Simulation summary

V₁₅Co in Cmmm, neutral vanadium vacancy (site 3 of 7), 32-atom host supercell, Co-rich regime by r2SCAN+rVV10 => formation energy E_f 2.25 eV
Rh₁₄CuAl in P4/mmm, neutral Al-on-Rh antisite (site 4 of 5), 32 atoms per supercell, pure elements as reference by PET-OMAD-S (machine-learned potential) => formation energy E_f -1.99 eV